Computed values

| crystal | system | method | remark | thermodynamically stable charge state for all Fermi levels in the gap of amorphous Si$_{3}$N$_{4}$ [e] |
|---|---|---|---|---|
| interstitial Na near the interface of SiO2 on Si3N4 | 1.6 Å into the amorphous SiO2 from interface 2, bonded to 3 O at charge +1 | HSE06 | one site in one model; shallow levels aren't counted | 1 |